Simulation summary

When BAs [P63mc] (carriers: holes) is calculated with a thermal average over PBEsol's bands (fitted to HSE06's, with spin-orbit coupling), the holes' conductivity mass on HSE06's bands is 0.404 mₑ.

When ZrAuGa [F-43m] (carriers: holes) is calculated with a thermal average over PBEsol's bands (fitted to HSE06's, with spin-orbit coupling), the holes' conductivity mass on HSE06's bands is 1.396 mₑ.